We ran PBEsol on a Nb_Ge center in alpha-GeSe (x_Nb = 6.25%) and found that its total spin magnetic moment of the cell is 2.984 Bohr magnetons and its largest atomic spin magnetic moment is 1.823 Bohr magnetons.

When a neutral Mg vacancy in MgSc2Au4Al (R-3m) (32-atom cell, from the pure elements) is calculated with HSE06 (remark: doubtful: it includes the strain energy of another functional's geometry), the ΔEf is 1.90 eV.

When Cd substituting for Ga in L12 ScGa3 (Pm-3m) (1 in 24) is calculated with HSE06, the substitution energy is 0.35 eV.

We ran HSE06 on a neutral V_Se center (next to 2 Sb and 1 Sc) in a sheet of ScSbSe2Te (30-atom supercell, referenced to the pure elements) (remark: doubtful: it includes the strain energy of another functional's geometry) and found that its ΔEf is 2.39 eV.

We ran HSE06 on La2Au2Ga (100) (P4/mbm) (d_slab = 7.9 Å) and found that its work function is 3.12 eV.

When a neutral B_i center in Ti6NO2 (P-31m) (27-atom supercell, referenced to the pure elements) is calculated with BLYP (remark: doubtful: it includes the strain energy of another functional's geometry), the ΔEf is -0.11 eV.

When GaGe2Bi (I-42d) is calculated with HSEsol, the DOS within ~0.2 eV of EF is 0.041 states/eV per atom.

We ran HSE06+D3(BJ) on a 2D slab of WMo2S5Te (Cm) (1L) (remark: doubtful: it includes the strain energy of another functional's geometry) and found that its E_form is -0.75 eV per atom.

We ran HSE06 on Al2AsSb (Amm2) (remark: doubtful: it includes the strain energy of another functional's geometry) and found that its E_form is -0.04 eV per atom.

We ran r2SCAN on Fe11Si5 (Pm-3m) and found that its DOS within ~0.4 eV of EF is 0.718 states/eV per atom and its largest atomic spin magnetic moment is 2.832 Bohr magnetons.

When a neutral B_i center in Y3Au2Al (P4/mmm) (24-atom supercell, referenced to the pure elements) is calculated with WC (remark: doubtful: it includes the strain energy of another functional's geometry), the ΔEf is 0.62 eV.

When CdPb3Ta4O14 (R-3m) is calculated with PBEsol, the hole effective mass mh* harmonically averaged over directions is 1.584 m_0 and the excess enthalpy over a mechanical mixture of Fd-3m Pb2Ta2O7 and Fd-3m Cd2Ta2O7 is -28.77 meV per atom.